Computed values

Within HSE06 ΔSCF on r²SCAN geometries, a Zn atom (neighbours O at 1.93, 1.93, 2.07, 2.09 and 2.26 Å; nearest metal Ga at 2.93 Å; 2.7 Å from the defect) at interstitial H (charge +1; as a hydroxyl; nearest metals In at 2.6 Å, Zn at 2.7 Å, In at 2.8 Å, Zn at 2.9 Å and In at 3.0 Å) in amorphous In-Ga-Zn oxide (In:Ga:Zn = 1:2:1) (remark: not checked against measurements; a learned potential made the glass; without the cell's charged background, about 0.2 eV higher per unit of positive charge) is found to have a Zn 2p core-level shift (CLS) from the mean Zn binding energy in the pristine film of -0.09 eV. Within r²SCAN+rVV10, a neutral P atom on C's site in 4H-SiC(11$\bar{2}$0) surface covered with H atoms (slab area 1.07 nm² per cell) is found to have a change in the cell's outward dipole (with P in the top atomic layer, from the slab with P in the fifth atomic layer) of -0.11 e Å, a change in the cell's outward dipole (with P in the second atomic layer, from the slab with P in the fifth atomic layer) of -0.21 e Å, a change in the cell's outward dipole (with P in the third atomic layer, from the slab with P in the fifth atomic layer) of 0.03 e Å, a change in the cell's outward dipole (with P in the fourth atomic layer, from the slab with P in the fifth atomic layer) of 0.01 e Å and a change in the cell's outward dipole (with P in the top atomic layer, without that site's H, from the slab with P in the fifth atomic layer) of -0.10 e Å. the N$_2$H$_4$* → 2 NH$_2$* step on Rh(211) bearing an adlayer of 9.4 NH/nm² (cell cross-section 1.07 nm^2) was studied in rev-vdW-DF2 (remark: not checked against measurements), where its reaction energy for separately adsorbed reactants and products equals -1.40 eV. Within r²SCAN+rVV10, a loss peak (mostly the C-H stretch of CH3 bonded to N; the lower in wavenumber of 2 such) in the infrared difference spectrum (after less before, reacting groups only, field normal to the surface, 20 cm-1 line width) of the step SiMe3* → SiMe2* + Me* (earlier: SiMe3(NMe2) dissociates at its bond to NMe2) on bare Ru(0001) (1.0 nm² cell) (remark: not checked against measurements; the product may have lower forms) is found to have an IR int. loss (normalized per cell, height-matched single line) of 5.2 km/mol. polar orthorhombic (Pca21) Hf0.5Zr0.5O2 with La on 6.25% of the cation sites, Gd on 6.25% of the cation sites and compensating vacancies on 3.12% of the O sites (stress-free, one quasi-random Hf14Zr14La2Gd2O62 cell, single domain, axis 1 the long one and 3 along the polarization as counted from fluorite) was studied in DFT-r2SCAN (remark: not checked against measurements), where its elastic stiffness constant C$_{44}$ equals 74 GPa, its elastic stiffness constant C$_{55}$ equals 59 GPa and its elastic stiffness constant C$_{66}$ equals 94 GPa. Al on Hf's site in HfZrO4 (Pc) (net spin 2 μB at charge +1 and 1 μB at charge 0) was studied in DD-r²SCAN (remark: the same atoms are lower as another defect; such values missed their lab check), where its effective vibrational energy ħΩ of the charge +1 state along the +1/0 configuration coordinate equals 26 meV, its reorganization energy in charge state 0, from the optimized geometry of charge state +1 equals 1.61 eV, its HR factor, q = 0, starting at the q = +1 geometry equals 45, its effective vibrational energy ħΩ of the charge 0 state along the +1/0 configuration coordinate equals 32 meV and its luminescence band width at 0 K for capture of an electron by the defect with charge +1 equals 0.51 eV. AlN with dual cation substitution by In (12.5%) and La (12.5%) in the layered-hexagonal (h-BN-type) phase, layers held planar (relaxed lattice parameters and positions (zero stress), one Al$_{36}$In$_6$La$_6$N$_{48}$ SQS, no configurational averaging) was studied in DFT-r2SCAN (remark: not checked against measurements), where its lattice constant a equals 3.442 Å and its lattice parameter c equals 4.616 Å. Within PBEsol ΔSCF on HSE06 geometries, an O atom (bonded to 1 H at 0.96 Å and 2 Hf at 2.13 to 2.18 Å; bonded to the added H; 2.3 Å into the amorphous HfO2 from the interface) at an O vacancy with added H (charge +1; 1.7 Å into the amorphous HfO2 from the interface) in a stack of HfO$_2$/Si(001) interface (remark: atoms' shifts narrowly missed their lab check; one small model of the interface; atoms move off their sites; the passivant doesn't stay bonded at the defect) is found to have an O 1s binding energy shift relative to the average inside the defect-free amorphous HfO$_2$ of 1.62 eV, an initial-state component of the O 1s binding-energy shift, referenced to the average peak position inside the pristine a-HfO$_2$ of 1.09 eV and a final-state term in ΔE$_B$(O 1s), taking the interior mean of the defect-free amorphous HfO$_2$ as zero of 0.53 eV. Se on Si's site next to interstitial H in diamond cubic Si (Fd-3m) (charge 0, spin 1/2, about C3v symmetry, nucleus: Si with 3 Si at 2.34 to 2.35 Å and 1 Se at 2.45 Å, with the most spin, mean of 3 alike) was studied in PBEsol on HSE06 geometries (remark: the cell is far too small for this state; the isotropic part lacks core polarization), where its Fermi-contact hyperfine coupling a for silicon-29 equals -15.4 MHz and its anisotropic HF interaction constant b for ²⁹Si (defined by A∥ = a + 2b) equals -6.39 MHz. An O atom (bonded to 1 In and 2 Zn; 2.81 Å from the defect) at interstitial H (charge -1; as H on metal; nearest metals Zn at 1.7 Å, Ga at 1.7 Å, Zn at 2.6 Å, Ga at 3.2 Å and In at 3.3 Å) in amorphous In-Ga-Zn oxide (In:Ga:Zn = 1:1:2) was studied in DFT-r2SCAN (remark: such values missed their lab check; a learned potential made the glass; usually not the lowest form at this charge; includes a lasting rearrangement of the glass), where its C_Q(¹⁷O) equals -2.20 MHz and its η (EFG) equals 0.32. Within HSE06 ΔSCF, an N atom (bonded to 4 Ga at 1.95 to 2.00 Å; 3.1 Å from the defect's centre; 6.2 Å into the GaN from the interface at the N face (000-1) of GaN) at an N vacancy (charge 0; spin moment 1 μB; 6.2 Å into the GaN from the interface at the N face (000-1) of GaN) in a stack of fully strained Al$_{0.25}$Ga$_{0.75}$N on (0001) GaN (remark: atoms' shifts narrowly missed their lab check; one small model of the interface; the alloy is an ordered stand-in; the mean of any spin-split line) is found to have an E$_B$(N 1s) − ⟨E$_B$⟩(N 1s inside defect-free GaN) of 0.01 eV. Within r²SCAN+rVV10, an adsorbed Sb monomer on clean W$_2$N(001) in the tetragonal β-Mo$_2$N-type phase (remark: this method missed its lab check on barriers; the slab's magnetism may be an artefact; the surface is metastable, as it has a lower form) is found to have an adatom migration barrier for hopping in the most favourable direction of 1.834 eV. Within binary-encounter-Bethe (BEB) theory on G0W0 levels//ωB97X-D3(BJ), gaseous NH3 (name: ammonia) (remark: this method missed its lab check) is found to have a maximum total electron ionization cross section σ$_{max}$ of 3.20 Å². diffusive transport of fluorine along the Rh(111)/TiN(111) coincidence interface (TiN terminated by Ti) (16:13 surface unit cells, twist angle 13.9°, in-plane strain in TiN of -0.4% and -0.4%) was studied in RPBE (remark: the same calculation in r2SCAN missed its lab check; an idealized interface), where its substitutional F energy relative to the most stable F site there equals 0.01 eV, its ΔE(F_Rh–V_Rh) vs. the lowest-energy F configuration there equals 0.61 eV and its energy of the F interstitial relative to the lowest-energy F configuration there equals 0.00 eV. Within HSE06 on r²SCAN geometries, an O atom (bonded to 2 Ga and 2 Zn at 1.87 to 2.23 Å) in amorphous Ga-Zn oxide (Ga:Zn = 2:1) (defect-free, quenched sample 7) (remark: such values missed their lab check; a learned potential made the glass) is found to have a C_Q(¹⁷O) of -3.90 MHz. Within DD-r²SCAN, Mn at the Ti position (MnTi) in anatase TiO$_2$ (spin state with total moment 4 μB for defect charge -1 and 5 μB for defect charge -2) (remark: a lower electronic state was found; such values missed their lab check) is found to have a reorganization energy in charge state -1, from the optimized geometry of charge state -2 of 1.45 eV, a HR factor, q = -1, starting at the q = -2 geometry of 26, an effective vibrational energy ħΩ of the charge -1 state along the -1/-2 configuration coordinate of 50 meV and an effective vibrational energy ħΩ of the charge -2 state along the -1/-2 configuration coordinate of 36 meV. The etch step (*NH)2(*O)SiF + HF(g) + NH3(g) → (*NH)2SiF2 + *OH + NH3(g) (HF breaking the Si-O back bond, with NH3 as the proton's relay; NH in place of two of the site's O neighbours) on single-silanol-terminated (101) surface of α-cristobalite SiO$_2$ with a hydroxyl density of 4.9 nm⁻² (supercell cross-section 1.63 nm²) was studied in HSE06-D3(BJ)//r²SCAN+rVV10 with a CCSD(T) cluster correction (remark: r2SCAN+rVV10 missed its lab check on barriers; a higher saddle may lie on the way; a proton is already shared or passed in the adsorbed state; the products lie above the transition state; the saddle covers only a later part of the step), where its barrier height ΔE‡ above the adsorbed pre-reaction complex equals 1.38 eV. Within RPBE, a single Mg adatom on TiN(111), with a full layer of NH in the places of the next N (unreacted with the surface) (remark: the same calculation in r2SCAN+rVV10 missed its lab check; an idealized termination) is found to have a −E$_{ads}$, relative to the free atom (positive for stable adsorption) of 0.88 eV. the aqueous cleavage of the Zn-O bond of Zn(OH)(H2O)2-OSn(OH)3 (a cluster model of an oxide of In, Ga, Zn or Sn, such as IGZO or ITO) by HF with H3O⁺ (microsolvated by 3 additional H2O, c(preassociated etchant) = 1 mol/L, entering ligand first adds to the metal center) was studied in ωB97M-V/C-PCM//B3LYP-D4 (remark: this method missed its lab check; includes the metal's uptake of water; the metal may hold too few waters; forms with a further bridge, which can be much lower, were left out), where its G$_{rel}$ of the product complex (25 °C, reference: infinitely separated reactants) equals -165.6 kJ mol⁻¹. an excess nitrogen atom in a-Ta$_{50}$Si$_{20}$N$_{30}$ (single periodic cell, energetically preferred site, surrounded by Ta at 2.08, 2.09, 2.12, 2.14, 2.15 Å, static energies without ZPE) was studied in DFT-r2SCAN (remark: not checked against measurements; a learned potential made the glass), where its energy of solution per solute atom at the most favorable site with respect to gas-phase N$_2$ equals -1.55 eV. Within DFT-r2SCAN, Al-vacancy defect near the interface of an amorphous Al$_2$O$_3$ film on amorphous InGaZnO$_4$ (within non-crystalline Al$_2$O$_3$, 1.8 Å from interface no. 1) (remark: one site in one model; a metastable level in HSE06; the glass itself may hold the carrier; includes a wider rearrangement of the stack; the same calculation in HSE06 missed its lab check) is found to have a thermodynamic charge-state transition energy (-1/-2) measured from the valence band top of amorphous InGaZnO$_4$ of 0.73 eV. Ge on Zr's site next to Si on Zr's site in monoclinic ZrO2 (P21/c) (charge +1, spin 1/2, about C1 symmetry, nucleus: O with 1 Si at 1.67 Å and 2 Zr at 2.44 to 2.61 Å, 2.14 Å from the atom with the most spin) was studied in r²SCAN on HSE06 geometries (remark: in a test radical the isotropic part was over 25% off the all-electron value), where its ¹⁷O isotropic hyperfine coupling constant equals -87.0 MHz and its uniaxial hyperfine constant b of the oxygen-17 nucleus (A∥ = a + 2b) equals -63.3 MHz. A surface Ga atom (bonded to 3 N, and to S of the adsorbate; 1.8 Å below the adsorbate-free surface's top heavy atom) beside the adsorbed product of the step NH2* + H2S → SH* + NH3 on GaN(10$\bar{1}$0) with one NH$_2$ on each surface Ga atom and one H on each surface N atom (surface coverage 1.01 nm⁻²) was studied in HSE06 ΔSCF on r²SCAN+rVV10 geometries (remark: its lab check passed, but had no case like this; its calibration, in a metal, may not carry over; the product may have lower forms), where its E$_B$(Ga 2p3/2) (adsorbate-free surface E$_{vac}$ = 0, calibrated to one experimental line) equals 1121.39 eV. Within DFT-r2SCAN, a freestanding 0.46-nm-diameter nanowire oriented along the [2$\bar{1}$$\bar{1}$0] direction of trigonal Ni$_2$Al$_3$ (P$\bar{3}$m1) (5 atoms/cell, cell formula Al$_3$Ni$_2$) (remark: this method missed its lab check on elements' work functions) is found to have a workfunction ϕ of 4.05 eV.